## rhombohedral barium titanate
r²SCAN results
rms atomic displacement of barium per Cartesian direction at 0 K: 0.034 Å
rms atomic displacement of titanium per Cartesian direction at 0 K: 0.038 Å
rms atomic displacement of oxygen per Cartesian direction at 0 K: 0.057 Å

## MgCN2 [R-3m]
r²SCAN results
rms atomic displacement of magnesium per Cartesian direction at 0 K: 0.053 Å
rms atomic displacement of carbon per Cartesian direction at 0 K: 0.055 Å
rms atomic displacement of nitrogen per Cartesian direction at 0 K: 0.059 Å

## GaRhS3 [Pnma, No. 62]
r²SCAN results
rms atomic displacement of gallium per Cartesian direction at 0 K: 0.043 Å
rms atomic displacement of rhodium per Cartesian direction at 0 K: 0.033 Å
rms atomic displacement of sulfur per Cartesian direction at 0 K: 0.048 Å

## Pr2Mn2O3Se2 [I4/mmm, No. 139]
r²SCAN results
rms atomic displacement of praseodymium per Cartesian direction at 0 K: 0.034 Å
rms atomic displacement of manganese per Cartesian direction at 0 K: 0.054 Å
rms atomic displacement of oxygen per Cartesian direction at 0 K: 0.060 Å
rms atomic displacement of selenium per Cartesian direction at 0 K: 0.044 Å

## MgZnSi2O6 [C2/c, No. 15]
r²SCAN results
rms atomic displacement of magnesium per Cartesian direction at 0 K: 0.051 Å
rms atomic displacement of zinc per Cartesian direction at 0 K: 0.042 Å
rms atomic displacement of silicon per Cartesian direction at 0 K: 0.040 Å
rms atomic displacement of oxygen per Cartesian direction at 0 K: 0.055 Å

## CaZnOS [Pnma]
r²SCAN results
rms atomic displacement of calcium per Cartesian direction at 0 K: 0.050 Å
rms atomic displacement of zinc per Cartesian direction at 0 K: 0.045 Å
rms atomic displacement of oxygen per Cartesian direction at 0 K: 0.057 Å
rms atomic displacement of sulfur per Cartesian direction at 0 K: 0.051 Å

## Sr6Bi3O2 [I4/mmm, No. 139]
r2SCAN+rVV10 results
rms atomic displacement of strontium per Cartesian direction at 0 K: 0.045 Å
rms atomic displacement of bismuth per Cartesian direction at 0 K: 0.037 Å
rms atomic displacement of oxygen per Cartesian direction at 0 K: 0.063 Å

## ZrTe4 [P4/mcc, No. 124]
r2SCAN+rVV10 results
rms atomic displacement of zirconium per Cartesian direction at 0 K: 0.038 Å
rms atomic displacement of tellurium per Cartesian direction at 0 K: 0.039 Å

## Mn3Nb6O11 [P-3m1, No. 164]
r2SCAN+U results
rms atomic displacement of manganese per Cartesian direction at 0 K: 0.043 Å
rms atomic displacement of niobium per Cartesian direction at 0 K: 0.030 Å
rms atomic displacement of oxygen per Cartesian direction at 0 K: 0.053 Å

## K2SbB3O8 [P2_1/c, No. 14]
r²SCAN results
rms atomic displacement of potassium per Cartesian direction at 0 K: 0.060 Å
rms atomic displacement of antimony per Cartesian direction at 0 K: 0.030 Å
rms atomic displacement of boron per Cartesian direction at 0 K: 0.052 Å
rms atomic displacement of oxygen per Cartesian direction at 0 K: 0.058 Å

## Sm2OSeF2 [P6_3/m, No. 176]
r²SCAN results
rms atomic displacement of samarium per Cartesian direction at 0 K: 0.031 Å
rms atomic displacement of oxygen per Cartesian direction at 0 K: 0.053 Å
rms atomic displacement of selenium per Cartesian direction at 0 K: 0.040 Å
rms atomic displacement of fluorine per Cartesian direction at 0 K: 0.059 Å

## LaPt [Cmcm, No. 63]
r²SCAN results
rms atomic displacement of lanthanum per Cartesian direction at 0 K: 0.038 Å
rms atomic displacement of platinum per Cartesian direction at 0 K: 0.037 Å

## wurtzite cadmium selenide [P6_3mc, No. 186]
r2SCAN+rVV10 results
rms atomic displacement of cadmium per Cartesian direction at 0 K: 0.048 Å
rms atomic displacement of selenium per Cartesian direction at 0 K: 0.046 Å

## BaFe(SeO4)2 [P-1, No. 2]
r2SCAN+U results
rms atomic displacement of barium per Cartesian direction at 0 K: 0.042 Å
rms atomic displacement of iron per Cartesian direction at 0 K: 0.044 Å
rms atomic displacement of selenium per Cartesian direction at 0 K: 0.038 Å
rms atomic displacement of oxygen per Cartesian direction at 0 K: 0.064 Å

## Ca4NiO6 [R-3c]
r2SCAN+U results
rms atomic displacement of calcium per Cartesian direction at 0 K: 0.046 Å
rms atomic displacement of nickel per Cartesian direction at 0 K: 0.033 Å
rms atomic displacement of oxygen per Cartesian direction at 0 K: 0.055 Å

## MgCrSe2 [P4/mmm, No. 123]
r²SCAN results
rms atomic displacement of magnesium per Cartesian direction at 0 K: 0.060 Å
rms atomic displacement of chromium per Cartesian direction at 0 K: 0.049 Å
rms atomic displacement of selenium per Cartesian direction at 0 K: 0.043 Å

## Ba6PtTi5O18 [P3m1, No. 156]
r²SCAN results
rms atomic displacement of barium per Cartesian direction at 0 K: 0.036 Å
rms atomic displacement of platinum per Cartesian direction at 0 K: 0.025 Å
rms atomic displacement of titanium per Cartesian direction at 0 K: 0.039 Å
rms atomic displacement of oxygen per Cartesian direction at 0 K: 0.057 Å

## GdZnPO [R-3m, No. 166]
r²SCAN results
rms atomic displacement of gadolinium per Cartesian direction at 0 K: 0.031 Å
rms atomic displacement of zinc per Cartesian direction at 0 K: 0.046 Å
rms atomic displacement of phosphorus per Cartesian direction at 0 K: 0.048 Å
rms atomic displacement of oxygen per Cartesian direction at 0 K: 0.056 Å

## LiNbO3-type ZnGeO3 [R3c]
r²SCAN results
rms atomic displacement of zinc per Cartesian direction at 0 K: 0.041 Å
rms atomic displacement of germanium per Cartesian direction at 0 K: 0.032 Å
rms atomic displacement of oxygen per Cartesian direction at 0 K: 0.051 Å

## MnP2O6 [C2/c]
r2SCAN+U results
rms atomic displacement of manganese per Cartesian direction at 0 K: 0.045 Å
rms atomic displacement of phosphorus per Cartesian direction at 0 K: 0.042 Å
rms atomic displacement of oxygen per Cartesian direction at 0 K: 0.060 Å

## lithium hexafluorostannate (Li2SnF6) [P4_2/mnm, No. 136]
r²SCAN results
rms atomic displacement of lithium per Cartesian direction at 0 K: 0.089 Å
rms atomic displacement of tin per Cartesian direction at 0 K: 0.035 Å
rms atomic displacement of fluorine per Cartesian direction at 0 K: 0.064 Å

## Na6CdCl8 [Fm-3m]
r²SCAN results
rms atomic displacement of sodium per Cartesian direction at 0 K: 0.074 Å
rms atomic displacement of cadmium per Cartesian direction at 0 K: 0.046 Å
rms atomic displacement of chlorine per Cartesian direction at 0 K: 0.062 Å

## NaYSiS4 [P2_1, No. 4]
r²SCAN results
rms atomic displacement of sodium per Cartesian direction at 0 K: 0.089 Å
rms atomic displacement of yttrium per Cartesian direction at 0 K: 0.043 Å
rms atomic displacement of silicon per Cartesian direction at 0 K: 0.050 Å
rms atomic displacement of sulfur per Cartesian direction at 0 K: 0.056 Å

## Mg6ZnCoO8 [P4/mmm, No. 123]
r2SCAN+U results
rms atomic displacement of magnesium per Cartesian direction at 0 K: 0.047 Å
rms atomic displacement of zinc per Cartesian direction at 0 K: 0.039 Å
rms atomic displacement of cobalt per Cartesian direction at 0 K: 0.038 Å
rms atomic displacement of oxygen per Cartesian direction at 0 K: 0.052 Å

## delta-cesium tin iodide
r2SCAN+rVV10 results
rms atomic displacement of cesium per Cartesian direction at 0 K: 0.053 Å
rms atomic displacement of tin per Cartesian direction at 0 K: 0.050 Å
rms atomic displacement of iodine per Cartesian direction at 0 K: 0.051 Å

## SrSnS2 [P2_1/c, No. 14]
r2SCAN+rVV10 results
rms atomic displacement of strontium per Cartesian direction at 0 K: 0.046 Å
rms atomic displacement of tin per Cartesian direction at 0 K: 0.043 Å
rms atomic displacement of sulfur per Cartesian direction at 0 K: 0.055 Å

## Sr4LaO(BO3)3 [Cm, No. 8]
r²SCAN results
rms atomic displacement of strontium per Cartesian direction at 0 K: 0.042 Å
rms atomic displacement of lanthanum per Cartesian direction at 0 K: 0.036 Å
rms atomic displacement of boron per Cartesian direction at 0 K: 0.054 Å
rms atomic displacement of oxygen per Cartesian direction at 0 K: 0.064 Å

## ScFeSi [Pnma, No. 62]
r²SCAN results
rms atomic displacement of scandium per Cartesian direction at 0 K: 0.044 Å
rms atomic displacement of iron per Cartesian direction at 0 K: 0.042 Å
rms atomic displacement of silicon per Cartesian direction at 0 K: 0.048 Å

## CaVTeO6 [P-31c]
r²SCAN results
rms atomic displacement of calcium per Cartesian direction at 0 K: 0.050 Å
rms atomic displacement of vanadium per Cartesian direction at 0 K: 0.041 Å
rms atomic displacement of tellurium per Cartesian direction at 0 K: 0.032 Å
rms atomic displacement of oxygen per Cartesian direction at 0 K: 0.056 Å

## NaCu2(SeO4)2(OH)2 [C2/m, No. 12]
r²SCAN results
rms atomic displacement of sodium per Cartesian direction at 0 K: 0.080 Å
rms atomic displacement of copper per Cartesian direction at 0 K: 0.043 Å
rms atomic displacement of hydrogen per Cartesian direction at 0 K: 0.133 Å
rms atomic displacement of selenium per Cartesian direction at 0 K: 0.038 Å
rms atomic displacement of oxygen per Cartesian direction at 0 K: 0.065 Å

## MgGaF5 [P2_12_12_1, No. 19]
r²SCAN results
rms atomic displacement of magnesium per Cartesian direction at 0 K: 0.052 Å
rms atomic displacement of gallium per Cartesian direction at 0 K: 0.038 Å
rms atomic displacement of fluorine per Cartesian direction at 0 K: 0.060 Å

## half-Heusler TiIrSb [F-43m, No. 216]
r²SCAN results
rms atomic displacement of titanium per Cartesian direction at 0 K: 0.040 Å
rms atomic displacement of iridium per Cartesian direction at 0 K: 0.028 Å
rms atomic displacement of antimony per Cartesian direction at 0 K: 0.031 Å